Simulation summary

Within r2SCAN ΔSCF on r2SCAN+rVV10 geometries, a surface Zn atom (bonded to 4 O; 1.3 Å below the adsorbate-free surface's top heavy atom; one of 2 alike) beside the adsorbed product of the step OH* + H2S → SH* + H2O on hydroxylated wz-ZnO(0001) (5.6 μ-OH nm⁻²) (at a coverage of 0.92/nm²) (remark: its lab check passed, but had no case like this; the slab has an unscreened polarization field; the product may have lower forms) is found to have a final-state relaxation term in BE(Zn 2p3/2) − BE(substrate Zn 2p3/2) of 0.20 eV.